Calculated properties

## silver arsenate (Ag3AsO4) (R3c), holes
r2SCAN with spin–orbit coupling results
remark: The undoped crystal's own electrons and holes change the coefficient by 10 μV/K or more up to 10¹⁸ per cm³ at 300 K, up to 10²⁰ at 600 K and up to 10²⁰ at 900 K, and the second set's often at heavier doping and lower temperature too. Those values, of which some even have their sign reversed, hang on the gap, and on giving electrons and holes the same relaxation time. r2SCAN usually makes a gap too narrow. HSE06 gives these bands a gap of 1.40 eV
Seebeck coefficient α for a doping density of 1e+18/cm³ at 300 K: 691 uV/K
Seebeck coefficient α for a doping density of 1e+19/cm³ at 300 K: 506 uV/K
Seebeck coefficient α for a doping density of 1e+20/cm³ at 300 K: 310 uV/K
Seebeck coefficient α for a doping density of 1e+21/cm³ at 300 K: 127 uV/K

## SrMgBiF (P4/nmm), electrons
r2SCAN with spin–orbit coupling results
remark: The undoped crystal's own electrons and holes change the coefficient by 10 μV/K or more up to 10¹⁸ per cm³ at 900 K, and the second set's often at heavier doping and lower temperature too. Those values hang on the gap, and on giving electrons and holes the same relaxation time. r2SCAN usually makes a gap too narrow. HSE06 gives these bands a gap of 0.78 eV
Seebeck coefficient α for a doping density of 1e+18/cm³ at 300 K: -359 uV/K
Seebeck coefficient α for a doping density of 1e+19/cm³ at 300 K: -175 uV/K
Seebeck coefficient α for a doping density of 1e+20/cm³ at 300 K: -82 uV/K
Seebeck coefficient α for a doping density of 1e+21/cm³ at 300 K: -33 uV/K

## sodium tetrachlorogallate (NaGaCl4) (P2_12_12_1), electrons as charge carriers
HSE06 with spin–orbit coupling results
Seebeck coefficient α for a doping density of 1e+18/cm³ at 300 K: -408 uV/K
Seebeck coefficient α for a doping density of 1e+19/cm³ at 300 K: -217 uV/K
Seebeck coefficient α for a doping density of 1e+20/cm³ at 300 K: -70 uV/K

## In3AlP4 (P-43m), holes
r2SCAN with spin–orbit coupling results
Seebeck coefficient α for a doping density of 1e+18/cm³ at 300 K: 569 uV/K
Seebeck coefficient α for a doping density of 1e+19/cm³ at 300 K: 373 uV/K
Seebeck coefficient α for a doping density of 1e+20/cm³ at 300 K: 191 uV/K
Seebeck coefficient α for a doping density of 1e+21/cm³ at 300 K: 58 uV/K

## BaAg2SnSe4 (I222), holes
HSE06 with spin–orbit coupling results
Seebeck coefficient α for a doping density of 1e+18/cm³ at 300 K: 368 uV/K
Seebeck coefficient α for a doping density of 1e+19/cm³ at 300 K: 181 uV/K
Seebeck coefficient α for a doping density of 1e+20/cm³ at 300 K: 54 uV/K

## KZn2(BO3)Cl2 (R32), holes
HSE06 with spin–orbit coupling results
Seebeck coefficient α for a doping density of 1e+18/cm³ at 300 K: 675 uV/K
Seebeck coefficient α for a doping density of 1e+19/cm³ at 300 K: 476 uV/K
Seebeck coefficient α for a doping density of 1e+20/cm³ at 300 K: 278 uV/K
Seebeck coefficient α for a doping density of 1e+21/cm³ at 300 K: 93 uV/K

## La2MgGeO6 (R-3), holes
HSE06 with spin–orbit coupling results
Seebeck coefficient α for a doping density of 1e+18/cm³ at 300 K: 773 uV/K
Seebeck coefficient α for a doping density of 1e+19/cm³ at 300 K: 575 uV/K
Seebeck coefficient α for a doping density of 1e+20/cm³ at 300 K: 377 uV/K
Seebeck coefficient α for a doping density of 1e+21/cm³ at 300 K: 184 uV/K

## fergusonite yttrium niobate, electrons as charge carriers
HSE06 with spin–orbit coupling results
Seebeck coefficient α for a doping density of 1e+18/cm³ at 300 K: -662 uV/K
Seebeck coefficient α for a doping density of 1e+19/cm³ at 300 K: -464 uV/K
Seebeck coefficient α for a doping density of 1e+20/cm³ at 300 K: -269 uV/K
Seebeck coefficient α for a doping density of 1e+21/cm³ at 300 K: -108 uV/K

## strontium bromide (SrBr2) (Pnma), electrons as charge carriers
HSE06 with spin–orbit coupling results
Seebeck coefficient α for a doping density of 1e+18/cm³ at 300 K: -346 uV/K
Seebeck coefficient α for a doping density of 1e+19/cm³ at 300 K: -164 uV/K
Seebeck coefficient α for a doping density of 1e+20/cm³ at 300 K: -48 uV/K

## SnP3O9 (P312), holes
HSE06 with spin–orbit coupling results
remark: The holes are so heavy that they may hop rather than move in bands, which the calculation assumes
Seebeck coefficient α for a doping density of 1e+18/cm³ at 300 K: 730 uV/K
Seebeck coefficient α for a doping density of 1e+19/cm³ at 300 K: 532 uV/K
Seebeck coefficient α for a doping density of 1e+20/cm³ at 300 K: 332 uV/K
Seebeck coefficient α for a doping density of 1e+21/cm³ at 300 K: 115 uV/K

## BaSnF6 (R-3), holes
r2SCAN with spin–orbit coupling results
remark: The holes are so heavy that they may hop rather than move in bands, which the calculation assumes
Seebeck coefficient α for a doping density of 1e+18/cm³ at 300 K: 881 uV/K
Seebeck coefficient α for a doping density of 1e+19/cm³ at 300 K: 683 uV/K
Seebeck coefficient α for a doping density of 1e+20/cm³ at 300 K: 484 uV/K
Seebeck coefficient α for a doping density of 1e+21/cm³ at 300 K: 286 uV/K

## Ag2Ga2TeS3 (C2), holes
r2SCAN with spin–orbit coupling results
Seebeck coefficient α for a doping density of 1e+18/cm³ at 300 K: 508 uV/K
Seebeck coefficient α for a doping density of 1e+19/cm³ at 300 K: 320 uV/K
Seebeck coefficient α for a doping density of 1e+20/cm³ at 300 K: 183 uV/K
Seebeck coefficient α for a doping density of 1e+21/cm³ at 300 K: 102 uV/K

## Bi4In2S9 (P-3c1), holes
r2SCAN with spin–orbit coupling results
remark: The undoped crystal's own electrons and holes change the coefficient by 10 μV/K or more up to 10¹⁸ per cm³ at 600 K and up to 10¹⁹ at 900 K, and the second set's often at heavier doping and lower temperature too. Those values hang on the gap, and on giving electrons and holes the same relaxation time. r2SCAN usually makes a gap too narrow. HSE06 gives these bands a gap of 0.86 eV
Seebeck coefficient α for a doping density of 1e+18/cm³ at 300 K: 447 uV/K
Seebeck coefficient α for a doping density of 1e+19/cm³ at 300 K: 255 uV/K
Seebeck coefficient α for a doping density of 1e+20/cm³ at 300 K: 100 uV/K
Seebeck coefficient α for a doping density of 1e+21/cm³ at 300 K: 20 uV/K

## rutile zinc fluoride (P4_2/mnm), electrons as charge carriers
HSE06 with spin–orbit coupling results
Seebeck coefficient α for a doping density of 1e+18/cm³ at 300 K: -392 uV/K
Seebeck coefficient α for a doping density of 1e+19/cm³ at 300 K: -203 uV/K
Seebeck coefficient α for a doping density of 1e+20/cm³ at 300 K: -63 uV/K

## zircon-type holmium phosphate, electrons as charge carriers
hybrid DFT (HSE06) results
Seebeck coefficient α for a doping density of 1e+18/cm³ at 300 K: -649 uV/K
Seebeck coefficient α for a doping density of 1e+19/cm³ at 300 K: -452 uV/K
Seebeck coefficient α for a doping density of 1e+20/cm³ at 300 K: -264 uV/K
Seebeck coefficient α for a doping density of 1e+21/cm³ at 300 K: -103 uV/K

## luzonite-type InGa3P4 (P-43m), holes
r2SCAN with spin–orbit coupling results
Seebeck coefficient α for a doping density of 1e+18/cm³ at 300 K: 520 uV/K
Seebeck coefficient α for a doping density of 1e+19/cm³ at 300 K: 326 uV/K
Seebeck coefficient α for a doping density of 1e+20/cm³ at 300 K: 158 uV/K
Seebeck coefficient α for a doping density of 1e+21/cm³ at 300 K: 46 uV/K